| Crystal | System | Theory | net Bader charge of the oxygen atom in the ground state [e] | net Bader charge of the core-ionized oxygen atom, core-hole charge included [e] |
|---|---|---|---|---|
| hydroxylated α-cristobalite SiO₂(101) (single silanols, 4.9 OH/nm²) | surface O atom (bonded to H and Si, and to Ga of the adsorbate; donating an H bond to O; 0.1 Å below the adsorbate-free surface's top heavy atom) beside intact adsorbed GaCl3, 0.61 nm⁻² coverage | r²SCAN on r²SCAN+rVV10 geometries | -1.47 | -0.91 |